First-principles data

| compound | space group | functional | result |
|---|---|---|---|
| CsFeI3 | C2/c, No. 15 | r2SCAN+U+rVV10 | elastic constant (C46) -0.1 GPa |
| Th6Sb3AsP2 | C2/m, No. 12 | r2SCAN+rVV10 | nearest neighbours (Th–P) 2.91 Å; nearest neighbours (Th–As) 2.98 Å; nearest neighbours (Th–Sb) 3.16 Å |